crystal; symmetry; case; theory; remark; result
bare a-InGaZnO4; -; "B atom (in a molecule with no bond to the surface; bonded to 4 H and B; one of 2 alike) of intact adsorbed B2H6, adsorption density 0.86 nm⁻²"; HSE06 ΔSCF on r2SCAN+rVV10 geometries; "not checked against measurements; one small patch, and a learned potential made the glass; at best metastable, as a reacted form is lower"; core-level B 1s binding-energy shift (relative to B bonded to 4 H and B in gaseous B2H6) -0.23 eV
PtAl; P213; free-standing 1.03 nm thick (110) film, 18 atomic layers, both faces Al-terminated and cut 0.65 Å above the next Al/Pt layer, 300 K, current along [1-10]; r2SCAN meta-GGA; not checked against measurements; "ballistic conductance per width 5.09 G₀/nm; ballistic conductance per cross-sectional area 0.381 ×10¹⁵ S/m²; ratio to the bulk's ballistic conductance per area 1.95; ratio to the bulk's conductivity (at the same constant relaxation time) 1.60"
solution-phase equilibrium [Cu(C3H4N2)(H2O)2]⁺ ⇄ [Cu(C3H4N2)(OH)] + H⁺ + H2O (solvent: water); -; ligand, in any protonation state: imidazole; ωB97M-V/SMD//B3LYP-D4 with 12 explicit outer waters plus a DLPNO-CCSD(T) correction found without them; "the same calculation in ωB97M-V/SMD missed its lab check; the method's mean absolute error on like measurements is 1.9 log units; a structure keeps a stray imaginary mode"; pKa at 25 °C 6.9
α-cristobalite SiO2(101) with a surface NH2 density of 4.9 nm⁻²; -; band of the N-H stretch of weakly hydrogen-bonded NH2 bonded to Hf and Si (one mode per cell) at the reacting site after the step N-H* + Hf(NEtMe)4 → N-Hf(NEtMe)3* + HNEtMe, cell area 1.6 nm²; r2SCAN+rVV10; "one of several forms of this termination; the product may have lower forms"; "mean length of the stretching bonds 1.028 Å; Cartesian force constant between the bond's two atoms (along the bond) 36.7 eV/Å²; hydrogen-bond length from H to N 2.35 Å"
metal-insulator-metal structure with W(110) electrodes and an amorphous Al2O3 dielectric; -; "Al atom (bonded to 4 O at 1.76 to 1.79 Å; 5.3 Å into the amorphous Al2O3 from the electrode's outer plane) in a stack"; PBEsol ΔSCF on r2SCAN geometries; "atoms' shifts narrowly missed their lab check; one small model of the interface; the stack has a lower, rebuilt form; the oxide's binding energies are probably too high"; core-level Al 2p binding energy (from the Fermi level, calibrated to one measured line) 75.38 eV
wurtzite AlN; -; K_Al, q = -2, defect density 1×10²⁰ cm⁻³, without phonon-carrier scattering, orientational average; r2SCAN + T-matrix and Boltzmann transport; this method missed its lab check on dopants that give free carriers; lattice thermal conductivity at 300 K (with only the defect's mass change) 302 W/(m K)
gas-phase ligand exchange SiH2I2 + SiH2Cl2 → SiH2ClI + SiH2ClI; -; -; ωB97X-D3(BJ); -; "reaction entropy at 298 K and 1 bar 13.1 J/(mol K); zero-point contribution to the reaction enthalpy 0.0 kJ/mol"
slab model of the orthorhombic Pca21 ZrO2 (111) surface (free-standing, 5 cation layers); -; slab at +1.5% equibiaxial strain, polar axis along [001], coverage of 1 OH⁻ (positive face) and 1 H⁺ (negative face) per 47 Å²; r2SCAN+rVV10; not checked against measurements; "mean bond length of OH bound to 2 cations (at the polarization's positive face) 2.29 Å; mean Bader charge of OH bound to 2 cations (at the polarization's positive face) -0.70 e"